## ordered Hf0.5Zr0.5O2 (#2), Ag in an interstitial position, an ordered alloy
DD-RSH-CAM results
remark: this charge state isn't settled
nearest-neighbour Ag–O distance, charge state -2: 2.15 Å
nearest-neighbour Ag–O distance, charge state -3: 2.19 Å